Simulation summary

Compound, Case, Theory, Remark, Harmonic wavenumber ν̃ of the 7th highest guest mode in a rigid glass matrix [cm^-1], Harmonic wavenumber ν̃ of the 8th highest guest mode in a rigid glass matrix [cm^-1], Harmonic wavenumber ν̃ of the 9th highest guest mode in a rigid glass matrix [cm^-1]
borosilicate glass with four B to 15 Si (modelled as Si30B8O72), "one CO2 molecule, at one cell's lowest site, centred 2.8 Å from the nearest atom of the undisturbed glass, closest contact C to O 2.84 Å, at rest", r²SCAN+rVV10, the glass is a bond-switching model, 80, 80, 70